Computed values

Calculations on orthorhombic B7N4P3 [Imm2, #44] with SevenNet-l3i5+D3(BJ) (machine-learned potential) (remark: doubtful: it relaxed to a cell whose proportions differ from the given one's by over 8%) yield a bulk modulus of 255 GPa.

With GGA-PBEsol, we obtain for the (110) surface of Zr5Zn4Ga [P4/mmm] (8.7 Å film) a work function of 3.9 eV.

Calculations on the (10-11) surface of SrBi2O6 [P63/mcm] (8.8 Å film) with rev-vdW-DF2 yield an electron affinity of 6.6 eV.

Calculations on Cu_{Pd} in tetragonal In5PdZr [P4/mmm, #123] (1 in 4) with BEEF-vdW yield a substitution energy of 1.4 eV.

Calculations on trigonal MoTaSi2C4 [P3m1, #156] with r²SCAN-L yield a density of states within about 0.2 eV of the Fermi level of 0.424 states/eV per atom.

With DFT-LDA, we obtain for a (001) slab of Ga2CoTi (about 9 Å thick (on the ordered crystal's own axes), with Al for the outermost Ga) a calculated band gap of 0.0 eV.

With r²SCAN, we obtain for neutral Vac_{B} in rhombohedral Hf2BTe [R-3m, #166] (28-atom cell) a density of states within about 0.4 eV of the Fermi level of 0.379 states/eV per atom.

With PBEsol+DMFT, we obtain for rhombohedral ordered Ta0.5Nb0.5VO3 [R3, #146] a largest lasting moment of a d shell in the paramagnet of 2.294 μB and a largest instantaneous moment of a d shell of 2.554 μB.

Calculations on monoclinic VTi2C2 [C2/m, #12] with r²SCAN yield a density of states within about 0.4 eV of the Fermi level of 0.538 states/eV per atom.

Calculations on neutral Vac_{Li} in monoclinic MgLiCl2Br [P21/m, #11] (30-atom cell) with DD-r²SCANH (remark: doubtful: the run may have ended in a false, metastable or unconverged electronic or spin state) yield a calculated widest gap near the Fermi level of 6.355 eV, a calculated gap between filled and empty levels of 0.000 eV and a largest spin moment on one atom of 0.251 μB.

Calculations on the (010) surface of CuPdBiSe3 [P212121] (11.9 Å film) with HISS yield an electron affinity of 4.9 eV.

Calculations on a (110) slab of IrMnTi4 (about 8 Å thick, with Co for the outermost Ir) with HSE yield a density of states within about 0.2 eV of the Fermi level of 0.446 states/eV per atom.

With MS-PBEl, we obtain for a (110) slab of tetragonal AgIr2Mg3 [P4/mmm, #123] (4.5 Å film) a calculated band gap of 0.0 eV.

With HSE, we obtain for a (001) slab of triclinic CdRbGeAs2 [P-1, #2] (12.2 Å film) an electron affinity of 2.8 eV.

With HSE, we obtain for Pb substituting for In (site 2 of 4) in HgIn4As4Se [R3m] (25% Pb) a calculated gap between filled and empty levels of 0.000 eV.

Calculations on CrNi3Te4 [P-43m] with PBEsol+DMFT yield a largest lasting moment of a d shell in the paramagnet of 0.963 μB and a largest instantaneous moment of a d shell of 2.343 μB.

Calculations on rhombohedral CuCo [R-3m, #166] with r²SCAN+rVV10 yield a volume of 11 Å³/atom.

Calculations on a (11-20) slab of rhombohedral SmNaTe2 [R-3m, #166] (4.5 Å film) with PBEsol+SOC yield a net magnetic moment of 1.3 μB/atom.

Calculations on Cl substituting for At in Fr2ThAt6 [Fm-3m] (1 in 24) with r²SCAN yield a lattice constant a of 12.47 Å, a mean distance from the doped site to its nearest neighbour of 2.635 Å and a change in volume per atom of -0.812 %.

With r²SCAN, we obtain for a (100) slab of tetragonal BiYBa [I4/mmm, #139] (7.3 Å film) a surface energy of 0.7 J/m2.

With rev-vdW-DF2, we obtain for a (100) slab of tetragonal Fe2NpGe2 [I4/mmm, #139] (4.0 Å film) a work function of 4.5 eV.

With GGA-PBEsol, we obtain for trigonal GaFeCsF6 [P312, #149] a lowest optical phonon at the zone centre (negative if imaginary) of 47.79 cm⁻¹.

Calculations on monoclinic Ag4AuPd [C2/m, #12] with PET-OMat-S (machine-learned potential) (remark: without LO-TO splitting) yield a highest zone-center phonon frequency of 165 cm-1.

With r²SCAN, we obtain for a (11-20) slab of trigonal ScRbGeCl6 [P312, #149] (13.3 Å film) a surface energy of 0.1 J/m2.